First-principles data

VTi2Si2C5 in P3m1 (-1.5% biaxial strain in the (11-20) plane) was studied in MACE-MPA-0 (machine-learned potential), where its ΔE vs. the undeformed cell equals 4.039 meV per atom and its avg. in-plane stress (+ = tension) equals -3.640 GPa.
Within r²SCAN, Mg3Pd4Al in I4/mmm is found to have an average volume per atom of 15 Å^3/atom.
YAl2Ga6 in P6/mmm was studied in SevenNet-0 (machine-learned potential), where its average volume per atom equals 19 Å^3/atom.
TiFe2In in P4/mmm (spins up-down-up-down) was studied in DFT-LDA (remark: doubtful: it includes the strain energy of another functional's geometry), where its energy referenced to the calculation started from parallel spins equals 6.329 meV per Fe atom.
Na2TeCl4Br2 in I4/mmm was studied in OFR2, where its conduction-band effective mass equals 0.45 m0.
Within evGW0@PBEsol, C9H7N5 in P-1 (at 1.5 GPa) is found to have a calculated smallest direct gap of 6.164 eV.
Pt4NiCu3 in P4/mmm (+3% uniaxial strain along [100]) was studied in PET-OMat-S (machine-learned potential), where its average volume per atom equals 14 Å^3/atom.
Mn5NiCo6 in Cmmm was studied in MACE-MPA-0 (machine-learned potential), where its min. optical phonon freq. at Γ (imag. as negative) equals 83.83 cm^-1.
WCo4Rh4 in Cm (+1% biaxial strain in the (100) plane) was studied in GGA-PBEsol, where its near-Fermi-level density of states (DOS, window half-width ≈ 0.2 eV) equals 1.338 states/eV per atom, its spin polarization near the Fermi level equals -31.84 %, its maximum site-projected spin moment equals 1.423 Bohr magnetons and its avg. in-plane stress (+ = tension) equals 4.845 GPa.
Within GGA-PBEsol, Ti8P2Sb5As in Fmm2 is found to have a near-Fermi-level density of states (DOS, window half-width ≈ 0.4 eV) of 0.754 states/eV per atom.
Within B3LYP, CdC2N2S2 in C2/c (on the lattice of CaC2N2S2) is found to have a calculated Eg of 2.8 eV.
Sr2Mg2SiGe in Ima2 was studied in TM, where its near-Fermi-level density of states (DOS, window half-width ≈ 0.4 eV) equals 0.161 states/eV per atom.
Ga2SeSTe in Cc (+4.5% shear strain between [010] and [001]) was studied in GGA-PBEsol, where its strong-absorption onset (α = 10 μm⁻¹) equals 2.325 eV, its reflectance at 589 nm equals 30.73 %, its refractive index at 589 nm equals 3.470, its extinction coefficient κ (λ = 589 nm) equals 0.239, its refractive index at 193 nm equals 1.816 and its extinction coefficient κ (λ = 193 nm) equals 2.077.
Within GGA-PBEsol, La3CuZrS7 in P63 is found to have an average volume per atom of 23 Å^3/atom.
LiMgFeO3 in Imm2 was studied in GGA-PBEsol (remark: doubtful: it relaxed to a cell whose proportions differ from the given one's by over 8%), where its conduction-band effective mass equals 2.68 m0.
Within r²SCAN, V3PbC in Cmcm (on the lattice of V3GeC) is found to have an average nearest-neighbour interatomic distance of 2.096 Å and an average of the 8 shortest interatomic distances from the Pb site of 2.626 Å.
Within MS0, Hf2TaWNi2Si6 in Cm (remark: doubtful: the average over energy may be far from the value at the Fermi level itself, and can even change the other way) is found to have a near-Fermi-level density of states (DOS, window half-width ≈ 0.4 eV) of 0.442 states/eV per atom.
Within r²SCAN+rVV10, Ge2HfSe2Te2 in C2/m is found to have an average volume per atom of 28 Å^3/atom.
AgAlTiSe4 in I-4 was studied in GGA-PBEsol (remark: doubtful), where its hole effective mass (harmonic mean over directions) equals 1.075 m0.
TaVSn2Se8 in P-1 was studied in r²SCAN, where its net magnetization equals 0.2 Bohr magnetons per atom.
Within PET-MAD-S 1.6 (machine-learned potential), Pt4Ag2InGa in P4/mmm (-1% biaxial strain in the (001) plane) is found to have an average volume per atom of 16 Å^3/atom.
Within HSE, ZnCd3S4 in I-42m is found to have an E_form of -0.8 eV per atom.
Sc4Ag2CuAl in R-3m was studied in r²SCAN, where its E_form equals -0.3 eV per atom.
Ga3Al5P7As in R3m was studied in GGA-PBEsol, where its E_form equals -0.5 eV per atom.
Pb5Ge3O8 in I4mm was studied in r²SCAN, where its hole effective mass (harmonic mean over directions) equals 1.535 m0 and its median photon energy of the optical transitions equals 5.222 eV.
Within WC, HgZn6Te7 in R3m is found to have a calculated Eg of 0.5 eV.
Within HSE, ZnO in R3m (-1% biaxial strain in the (10-10) plane) is found to have a length of lattice vector c of 31.29 Å, a ρ of 5.670 g cm⁻³, an average nearest-neighbour interatomic distance of 1.977 Å, a shortest Zn–X distance (X in the first shell) of 1.977 Å, a first-shell Zn bond distance (max.) of 1.984 Å and a strain perpendicular to the (10-10) plane of 1.070 %. As measured, unstrained ZnO (wurtzite, P63mc) has a density of 5.67 g/cm³ (300 K).
Within rMS-RPBEl, Cd2Al3 in P-3m1 is found to have an E_form of 0.3 eV per atom.
Gd2Au2In in P4/mbm was studied in HSE12s (remark: doubtful), where its spin polarization near the Fermi level equals -13.39 %.
Within HSE06+D3(BJ), TaW3Se8 in P-6m2 (+2% uniaxial strain along [11-20]) is found to have a calculated Eg of 0.0 eV.
VSe5 in Cmcm (spins ferromagnetic) was studied in r²SCAN+D3(BJ), where its average volume per atom equals 24 Å^3/atom.
Within PET-OMAD-S (machine-learned potential), Pb2GeSe4 in P21/m (remark: without LO-TO splitting) is found to have a highest phonon wavenumber at q = 0 (without LO–TO splitting) of 277 cm^-1.